Simulation summary

HSEsol predicts that Ca₂PdH₄ (calcium palladium hydride) (space group I4/mmm, No. 139) has a magnetic moment of 0.0 Bohr magnetons per atom.

DFT-PBEsol predicts that alpha-TiAu has a magnetic moment of 0.0 Bohr magnetons per atom.